## baddeleyite-type HfO<sub>2</sub>, Nb<sub>Hf</sub>, charge 0, spin 1/2, about C1 symmetry, nucleus: Nb with 7 O at 2.00 to 2.26 Å, part of the defect and with the most spin
DD-PBE0 on HSE06 geometries results
remark: transition-metal guests' couplings missed their lab check; the orbital term is left out, and may be large
dipolar ⁹³Nb hyperfine coupling T (A∥ = A<sub>iso</sub> + 2T): 111 MHz